an orthorhombic SiSe₂ (010)/cubic CrN (100) junction was studied in r2SCAN+rVV10, where its ideal work of separation equals 0.496 J m-2, its shortest interfacial contact distance equals 2.71 Å and its interfacial dipole shift equals -0.114 eV.
Within r2SCAN+rVV10, an α-MoGe₂ (101)/monoclinic Ta₂O₅ (110) junction (remark: this method failed a lab check: work of separation) is found to have an ideal work of separation of 1.39 J m-2.
Within r2SCAN+rVV10, P4/nmm TaMoN(001) on Pnma Ca2Si(100) (remark: this method failed a lab check: work of separation) is found to have an ideal work of separation of 0.982 J m-2.
Within r2SCAN+rVV10, a cubic GaN (110)/monoclinic Ta₂O₅ (110) junction is found to have an ideal work of separation of 1.37 J m-2, a shortest interfacial contact distance of 1.92 Å and an interfacial dipole shift of 0.369 eV.
Within r2SCAN+rVV10, an orthorhombic Cu₃Sn (001)/β′-NbRu (111) junction is found to have an ideal work of separation of 3.29 J m-2, a shortest interfacial contact distance of 2.47 Å and a ΔΦ (film relative to the substrate) of 0.262 eV.
Within r2SCAN+rVV10, a WC-type MoP (10-10)/orthorhombic Sb₂Se₃ (100) junction (remark: this method failed a lab check: work of separation) is found to have an ideal work of separation of 0.334 J m-2.
a h-YInO₃ (10-10)/cubic CdSe (100) junction was studied in r2SCAN+rVV10, where its ideal work of separation equals 1.12 J m-2, its shortest interfacial contact distance equals 2.17 Å and its interfacial dipole shift equals -0.796 eV.
a fcc Ni (111)/L12 Ni₃Si (111) junction was studied in r2SCAN+rVV10, where its ideal work of separation equals 4.80 J m-2, its shortest interfacial contact distance equals 2.43 Å and its ΔΦ (film relative to the substrate) equals -0.176 eV.